Simulation summary

[mBJ] Pb₂HfTiO₆ (#225), -1.2% uniaxial strain along [110] (remark: doubtful): harmonic average of the effective mass of holes over crystal directions = 0.549 m_0
[PBE] KLaTi₂O₆ (#123), -3% biaxial strain in the (100) plane (remark: doubtful): harmonic average of the effective mass of holes over crystal directions = 1.123 m_0
[PBEsol] InGaSSe, 2D sheet: harmonic average of the effective mass of holes over crystal directions = 0.275 m_0
[mBJ] Mg₂ZnO₃ (#164), +2% uniaxial strain along [0001]: harmonic average of the effective mass of holes over crystal directions = 1.371 m_0
[r2SCAN] InSbSeTe₂, 2D sheet: harmonic average of the effective mass of holes over crystal directions = 0.363 m_0
[vdW-DF-cx] HfGe₃O₈ (#71): harmonic average of the effective mass of holes over crystal directions = 1.560 m_0
[GFN1-xTB (tight binding)] 3R-MoSe₂ (remark: doubtful: it relaxed to a cell whose proportions differ from the given one's by over 8%): harmonic average of the effective mass of holes over crystal directions = 1.268 m_0 [lab value: MoSe2 (phase not stated): hole mass = 0.67 m_e (monolayer, spin-resolved, lighter of two spin-split valence bands)]
[r2SCAN] 4H-SiC (#186), +2.4% uniaxial strain along [1-100]: harmonic average of the effective mass of holes over crystal directions = 0.685 m_0, E_strain = 9.020 meV per atom, axial stress under uniaxial loading (tensile positive) = 11.66 GPa [lab value: unstrained SiC (4H, P63mc): hole mass = 1 m_e (density-of-states)]
[PBE] NaLaAl2As2 (Pm) (remark: doubtful): harmonic average of the effective mass of holes over crystal directions = 0.451 m_0
[PBE] GeSc₂Se₂Te₂ (#119): harmonic average of the effective mass of holes over crystal directions = 0.266 m_0
[PBEsol] CuTaS₃ (#62), -1.5% uniaxial strain along [001] (remark: doubtful): harmonic average of the effective mass of holes over crystal directions = 2.082 m_0
[PBE] ScIn₂AlN₄ (#99): harmonic average of the effective mass of holes over crystal directions = 0.666 m_0
[r2SCAN] Na2ZnS2 (Ibam): harmonic average of the effective mass of holes over crystal directions = 0.794 m_0
[LDA] InScS₃ (#194): harmonic average of the effective mass of holes over crystal directions = 0.253 m_0
[r²SCAN+rVV10] ordered GeS₀.₂₅Se₀.₇₅ (#6): harmonic average of the effective mass of holes over crystal directions = 1.249 m_0
[PBE+D3(BJ)] SnPtS₄ (#12), +2% biaxial strain in the (100) plane: harmonic average of the effective mass of holes over crystal directions = 0.506 m_0, E_strain = 8.195 meV per atom, ⟨σ_∥⟩ (tension positive) = 3.188 GPa
[PBE] K3BiSbCl9 (P3m1): harmonic average of the effective mass of holes over crystal directions = 0.994 m_0
[PBEsol] ordered Ge₀.₂₅Si₀.₇₅O₂ (#47), -0.5% uniaxial strain along [001]: harmonic average of the effective mass of holes over crystal directions = 1.237 m_0, E_strain = 0.418 meV per atom, axial stress under uniaxial loading (tensile positive) = -2.708 GPa
[PBE] ordered Sn₀.₅Si₀.₅O₂ (#109): harmonic average of the effective mass of holes over crystal directions = 1.476 m_0
[LDA] CO₂ (#180) (remark: doubtful): harmonic average of the effective mass of holes over crystal directions = 1.633 m_0
[PBEsol] Hg₂CrO₄ (#15): harmonic average of the effective mass of holes over crystal directions = 0.574 m_0
[rev-vdW-DF2] AlN (#194): harmonic average of the effective mass of holes over crystal directions = 1.984 m_0
[r2SCAN] ZrSiC₂ (#156), +1.6% biaxial strain in the (0001) plane: harmonic average of the effective mass of holes over crystal directions = 1.458 m_0, E_strain = 6.871 meV per atom, ⟨σ_∥⟩ (tension positive) = 5.019 GPa
[PBE] Ga₂Al₅As₇ (#5), -1.5% biaxial strain in the (100) plane: harmonic average of the effective mass of holes over crystal directions = 0.202 m_0
[LAK] MgAl₂HfO₆ (#123): harmonic average of the effective mass of holes over crystal directions = 1.784 m_0
[TPSS] In₂GaAlP₄ (#160): harmonic average of the effective mass of holes over crystal directions = 0.206 m_0
[LAK] ordered AlSb₀.₆As₀.₄ (#119): harmonic average of the effective mass of holes over crystal directions = 0.241 m_0
[BLYP] Pb₃SnTi₂O₉ (#8): harmonic average of the effective mass of holes over crystal directions = 0.622 m_0
[r2SCAN] MoSTe, 2D sheet, +2% uniaxial strain along a shortest lattice vector: harmonic average of the effective mass of holes over crystal directions = 2.697 m_0, E_strain = 3.973 meV per atom, 2D uniaxial stress σ (positive in tension) = 1.903 N/m
[PBE] GeSi₂ (#12), -1.5% uniaxial strain along [100]: harmonic average of the effective mass of holes over crystal directions = 0.188 m_0, E_strain = 2.116 meV per atom, axial stress under uniaxial loading (tensile positive) = -2.112 GPa
[PBEsol] ordered Hf₀.₅Zr₀.₅O₂ (#51): harmonic average of the effective mass of holes over crystal directions = 2.574 m_0
[PBEsol] ordered Ge₀.₂₅Si₀.₇₅C (#8): harmonic average of the effective mass of holes over crystal directions = 0.660 m_0